Compound, Case, Functional, Remark, Result
amorphous hydrogenated silicon carbide (a-SiC:H) containing 42 at.% hydrogen (Si40C44H60 model), "reaction Si-H + HBr → Si-Br + H2 of one molecule with one Si-H bond, at one 1.49 Å bond picked for a low transition state, with the attacked Si bonded to 1 H and 3 C, and the leaving H to 1 Si, in the product", r2SCAN+rVV10, the glass is a bond-switching model, net Bader charge of the silicon atom under attack 2.72 e; Bader charge of the bromine from the molecule -0.71 e
amorphous hydrogenated silicon-rich nitride (SiN:H) with 13 atomic percent hydrogen (simulation cell Si52N56H16), "reaction Si-H + H2 → Si-H + H2 of one molecule with one Si-H bond, at one 1.49 Å bond picked for a low transition state, with the attacked Si bonded to 1 H, 2 N and 1 Si, and the leaving H to 1 Si, before the molecule comes", r2SCAN+rVV10, the glass is a bond-switching model, net Bader charge of the silicon atom under attack 2.19 e; net atomic charge of the leaving H from Bader analysis -0.65 e
organosilicate glass (SiCOH) with CH3/Si = 1/3 (Si30C10O55H30 model), "reaction Si-CH3 + HBr → Si-Br + CH4 of one molecule with one Si-CH3 bond, at one 1.84 Å bond picked for a low product, with the attacked Si bonded to 3 O and 1 C, and the leaving C to 3 H and 1 Si at angles of 111°, 111° and 111° to the bond, before the molecule comes", r2SCAN+rVV10, the glass is a bond-switching model, net Bader charge of the silicon atom under attack 3.16 e; net atomic charge of the leaving C from Bader analysis -0.76 e
hydrogenated amorphous silicon carbon nitride (SiCN:H) with 21 at.% H (model composition Si46N32C26H28), "reaction Si-H + H2 → Si-H + H2 of one molecule with one Si-H bond, at one 1.49 Å bond picked as typical, with the attacked Si bonded to 1 H, 1 N and 2 C, and the leaving H to 1 Si, in the product", r2SCAN+rVV10, the glass is a bond-switching model, net Bader charge of the silicon atom under attack 2.80 e; net Bader charge on the reacting molecule's attacking H -0.67 e
Si32P4O74 supercell representing PSG with Si/P = 8, "reaction Si-O + H2S → Si-SH + H-O of one molecule with one Si-O bond, before reaction, molecule adjacent to a single bond of length 1.62 Å selected for low TS energy, target Si bound to 4 O, departing O bound to 2 Si with a bond angle of 132°", r2SCAN+rVV10, the glass is a bond-switching model, net Bader charge of the silicon atom under attack 3.27 e; net atomic charge of the leaving O from Bader analysis -1.63 e; Bader charge of the sulfur from the molecule 0.06 e; net Bader charge on the transferring H -0.02 e